First-principles data

r2SCAN+rVV10 predicts that C26H26O8 [P-1] has a B/G of 1.83, a longitudinal sound velocity vL of 3.90 km/s, a shear sound velocity of 2.20 km/s, a mean sound speed of 2.44 km/s, a Debye characteristic temperature of 350 K and a minimal lattice thermal conductivity (k_min) of 1.1 W m-1 K-1.

r2SCAN+rVV10 predicts that CsUTiTe5 [No. 51] (remark: metallic, and in good metals electrons carry most of the heat) has a B/G of 1.62, a longitudinal sound velocity vL of 2.69 km/s, a shear sound velocity of 1.57 km/s, a mean sound speed of 1.74 km/s, a Debye characteristic temperature of 160 K and a minimal lattice thermal conductivity (k_min) of 0.31 W m-1 K-1.

DFT (r2SCAN) gives YbRhSn [No. 189] (remark: metallic, and in good metals electrons carry most of the heat) a B/G of 3.16, a longitudinal sound velocity vL of 3.71 km/s, a shear sound velocity of 1.75 km/s, a mean sound speed of 1.97 km/s, a Debye characteristic temperature of 213 K and a minimal lattice thermal conductivity (k_min) of 0.53 W m-1 K-1.

DFT (r2SCAN) gives RhPt2Ge3 [R-3c] (remark: metallic, and in good metals electrons carry most of the heat) a B/G of 3.22, a longitudinal sound velocity vL of 4.52 km/s, a shear sound velocity of 2.12 km/s, a mean sound speed of 2.39 km/s, a Debye characteristic temperature of 278 K and a minimal lattice thermal conductivity (k_min) of 0.75 W m-1 K-1.

DFT (r2SCAN) predicts that Mg2NbIr3 [No. 65] (remark: metallic, and in good metals electrons carry most of the heat) has a B/G of 2.07, a longitudinal sound velocity vL of 4.87 km/s, a shear sound velocity of 2.64 km/s, a mean sound speed of 2.94 km/s, a Debye characteristic temperature of 353 K and a minimal lattice thermal conductivity (k_min) of 0.92 W m-1 K-1.

DFT (r2SCAN) gives ZnTa2O6 [No. 44] a B/G of 2.39, a longitudinal sound velocity vL of 6.11 km/s, a shear sound velocity of 3.16 km/s, a mean sound speed of 3.54 km/s, a Debye characteristic temperature of 460 K and a minimal lattice thermal conductivity (k_min) of 1.3 W m-1 K-1.

DFT (r2SCAN) predicts that Zr3VRu4 [P4/mmm] (remark: metallic, and in good metals electrons carry most of the heat) has a B/G of 2.36, a longitudinal sound velocity vL of 5.83 km/s, a shear sound velocity of 3.03 km/s, a mean sound speed of 3.39 km/s, a Debye characteristic temperature of 398 K and a minimal lattice thermal conductivity (k_min) of 1.0 W m-1 K-1.

DFT (r2SCAN) predicts that fergusonite-type NdTaO4 has a B/G of 2.19, a longitudinal sound velocity vL of 5.43 km/s, a shear sound velocity of 2.89 km/s, a mean sound speed of 3.23 km/s, a Debye characteristic temperature of 406 K and a minimal lattice thermal conductivity (k_min) of 1.1 W m-1 K-1.

DFT (r2SCAN) gives BaPtGa2 [Cmcm] (remark: metallic, and in good metals electrons carry most of the heat) a B/G of 2.59, a longitudinal sound velocity vL of 3.41 km/s, a shear sound velocity of 1.72 km/s, a mean sound speed of 1.93 km/s, a Debye characteristic temperature of 200 K and a minimal lattice thermal conductivity (k_min) of 0.46 W m-1 K-1.

DFT (r2SCAN) gives Y2Co4GaGe3 [P-4m2] (remark: metallic, and in good metals electrons carry most of the heat) a B/G of 2.31, a longitudinal sound velocity vL of 4.97 km/s, a shear sound velocity of 2.60 km/s, a mean sound speed of 2.91 km/s, a Debye characteristic temperature of 345 K and a minimal lattice thermal conductivity (k_min) of 0.90 W m-1 K-1.

r2SCAN+rVV10 predicts that W3MoTe6Se2 [No. 156] has a B/G of 1.30, a longitudinal sound velocity vL of 3.13 km/s, a shear sound velocity of 1.93 km/s, a mean sound speed of 2.13 km/s, a Debye characteristic temperature of 219 K and a minimal lattice thermal conductivity (k_min) of 0.46 W m-1 K-1.

DFT (r2SCAN) predicts that P2Te2O9 [No. 9] has a B/G of 1.44, a longitudinal sound velocity vL of 5.09 km/s, a shear sound velocity of 3.06 km/s, a mean sound speed of 3.38 km/s, a Debye characteristic temperature of 426 K and a minimal lattice thermal conductivity (k_min) of 1.1 W m-1 K-1.

DFT (r2SCAN) predicts that YSc2ZrO [No. 123] (remark: metallic, and in good metals electrons carry most of the heat) has a B/G of 1.74, a longitudinal sound velocity vL of 5.38 km/s, a shear sound velocity of 3.07 km/s, a mean sound speed of 3.41 km/s, a Debye characteristic temperature of 374 K and a minimal lattice thermal conductivity (k_min) of 0.87 W m-1 K-1.

DFT (r2SCAN) gives ScZr2Pt9 [No. 123] (remark: metallic, and in good metals electrons carry most of the heat) a B/G of 2.21, a longitudinal sound velocity vL of 4.69 km/s, a shear sound velocity of 2.49 km/s, a mean sound speed of 2.78 km/s, a Debye characteristic temperature of 328 K and a minimal lattice thermal conductivity (k_min) of 0.84 W m-1 K-1.

DFT (r2SCAN) gives NiPdPt2 [P4/mmm] (remark: metallic, and in good metals electrons carry most of the heat) a B/G of 2.53, a longitudinal sound velocity vL of 4.64 km/s, a shear sound velocity of 2.36 km/s, a mean sound speed of 2.65 km/s, a Debye characteristic temperature of 326 K and a minimal lattice thermal conductivity (k_min) of 0.89 W m-1 K-1.

DFT (r2SCAN) gives Nb3Al3N [No. 227] (remark: metallic, and in good metals electrons carry most of the heat) a B/G of 1.50, a longitudinal sound velocity vL of 7.73 km/s, a shear sound velocity of 4.59 km/s, a mean sound speed of 5.08 km/s, a Debye characteristic temperature of 623 K and a minimal lattice thermal conductivity (k_min) of 1.6 W m-1 K-1.

DFT (r2SCAN) gives ScZr2Ga6 [No. 191] (remark: metallic, and in good metals electrons carry most of the heat) a B/G of 1.61, a longitudinal sound velocity vL of 5.38 km/s, a shear sound velocity of 3.13 km/s, a mean sound speed of 3.48 km/s, a Debye characteristic temperature of 396 K and a minimal lattice thermal conductivity (k_min) of 0.95 W m-1 K-1.

DFT (r2SCAN) gives Ti5Ga [P-62m] (remark: metallic, and in good metals electrons carry most of the heat) a B/G of 1.82, a longitudinal sound velocity vL of 6.42 km/s, a shear sound velocity of 3.61 km/s, a mean sound speed of 4.02 km/s, a Debye characteristic temperature of 468 K and a minimal lattice thermal conductivity (k_min) of 1.2 W m-1 K-1.

DFT (r2SCAN) predicts that Ti3O3N2 [Cm] has a B/G of 2.20, a longitudinal sound velocity vL of 8.93 km/s, a shear sound velocity of 4.75 km/s, a mean sound speed of 5.30 km/s, a Debye characteristic temperature of 700 K and a minimal lattice thermal conductivity (k_min) of 2.0 W m-1 K-1.

r2SCAN+rVV10 gives KYMgBr6 [No. 163] a B/G of 2.35, a longitudinal sound velocity vL of 2.83 km/s, a shear sound velocity of 1.48 km/s, a mean sound speed of 1.65 km/s, a Debye characteristic temperature of 153 K and a minimal lattice thermal conductivity (k_min) of 0.31 W m-1 K-1.

DFT (r2SCAN) gives La2CoCuGe4 [No. 38] (remark: metallic, and in good metals electrons carry most of the heat) a B/G of 1.78, a longitudinal sound velocity vL of 4.67 km/s, a shear sound velocity of 2.65 km/s, a mean sound speed of 2.94 km/s, a Debye characteristic temperature of 324 K and a minimal lattice thermal conductivity (k_min) of 0.76 W m-1 K-1.

DFT (r2SCAN) predicts that MnAuSb2 [Pm] (remark: metallic, and in good metals electrons carry most of the heat) has a B/G of 3.02, a longitudinal sound velocity vL of 3.33 km/s, a shear sound velocity of 1.59 km/s, a mean sound speed of 1.79 km/s, a Debye characteristic temperature of 190 K and a minimal lattice thermal conductivity (k_min) of 0.46 W m-1 K-1.

DFT (r2SCAN) predicts that Mn4Se5S [C2/m] (remark: metallic, and in good metals electrons carry most of the heat) has a B/G of 1.93, a longitudinal sound velocity vL of 4.03 km/s, a shear sound velocity of 2.23 km/s, a mean sound speed of 2.49 km/s, a Debye characteristic temperature of 268 K and a minimal lattice thermal conductivity (k_min) of 0.62 W m-1 K-1.

DFT (r2SCAN) predicts that double perovskite Pb2MgTeO6 [No. 225] has a B/G of 1.90, a longitudinal sound velocity vL of 5.18 km/s, a shear sound velocity of 2.88 km/s, a mean sound speed of 3.21 km/s, a Debye characteristic temperature of 409 K and a minimal lattice thermal conductivity (k_min) of 1.1 W m-1 K-1.